Formula, Symmetry, Method, Remark, ΔH_mix relative to MoTe2 (P-6m2) and WTe2 (P-6m2) [meV/atom]
Mo3WTe8, P-6m2, PET-MAD-S 1.6 (machine-learned potential), doubtful: it includes the strain energy of another functional's geometry, 2.404